Calculated properties

Crystal & Space group & System & Functional & Remark & Result \\
\hline
body-centered tetragonal In(100) surface & - & film thickness 15.4 Å & r2SCAN+D4 & doubtful & average DOS within approximately ±0.2 eV of the Fermi level 0.360 states/eV per atom \\
TiMo₃Te₈ & Pm & nanosheet, 1 ML & PBE+D3(BJ) & - & average DOS within approximately ±0.2 eV of the Fermi level 0.431 states/eV per atom \\
PtNiTe₂(101̄0) surface & P3̄m1 & film thickness 7.2 Å & optB88-vdW & - & average DOS within approximately ±0.2 eV of the Fermi level 0.607 states/eV per atom \\
delta-WN & P-6m2 & - & DFT-PBE & - & average DOS within approximately ±0.2 eV of the Fermi level 0.497 states/eV per atom; average Fermi velocity 7.280 10⁵ m/s \\
CoCu3 & C2/c & (001) surface, 5.3 Å film & DFT-PBEsol & - & average DOS within approximately ±0.2 eV of the Fermi level 0.940 states/eV per atom; spin polarization P close to the Fermi level -70.46 %; largest atomic spin magnetic moment 1.652 Bohr magnetons \\
Ni2Cu3 & - & (001) film, about 12 Å thick ({110} on the underlying cubic axes), with Au for the outermost Cu & DFT-PBE & doubtful & average DOS within approximately ±0.2 eV of the Fermi level 0.861 states/eV per atom \\
L12 MnZn3 & Pm-3m & (111) surface, 8.8 Å film & optB86b-vdW & not the ground state & average DOS within approximately ±0.2 eV of the Fermi level 0.626 states/eV per atom; largest atomic spin magnetic moment 3.534 Bohr magnetons \\
In₂CO(112̄0) surface & P6̄m2 & film thickness 7.7 Å & DFT (LDA) & doubtful & average DOS within approximately ±0.2 eV of the Fermi level 0.047 states/eV per atom \\
ZrHfN₂(110) surface & P4/mmm & film thickness 9.0 Å & BLYP & - & average DOS within approximately ±0.2 eV of the Fermi level 0.437 states/eV per atom \\
CoNiCuAl₃ & Amm2 & - & DFT (r2SCAN) & - & average DOS within approximately ±0.2 eV of the Fermi level 0.404 states/eV per atom \\
TiSi & - & (100) film, about 11 Å thick, with Hf for the outermost Ti & DFT-PBE & doubtful & average DOS within approximately ±0.2 eV of the Fermi level 0.564 states/eV per atom \\
TaNbCN(112̄0) surface & P3m1 & film thickness 9.0 Å & DFT (r2SCAN) & - & average DOS within approximately ±0.2 eV of the Fermi level 0.522 states/eV per atom \\